Calculated properties

Formula & Theory & Remark & Result \\
\hline
amorphous Si$_{88}$C$_{12}$ (2.257 g/cm3) & r2SCAN+rVV10 & a learned potential made the glass & Young's modulus 121.311 GPa; mean bond length 2.284 Å; formation energy 0.289 eV/atom; pressure -4.234 GPa \\
amorphous Hf58La21Ti21 oxide & r2SCAN+rVV10 & a learned potential made the glass; this method failed its lab check; its conductivities tend to be low & Allen-Feldman thermal conductivity (100 K) 0.400 W/(m K); Allen-Feldman thermal conductivity (150 K) 0.550 W/(m K); Allen-Feldman thermal conductivity (200 K) 0.664 W/(m K); Allen-Feldman thermal conductivity (250 K) 0.747 W/(m K); Allen-Feldman thermal conductivity (400 K) 0.881 W/(m K); Allen-Feldman thermal conductivity (500 K) 0.922 W/(m K) \\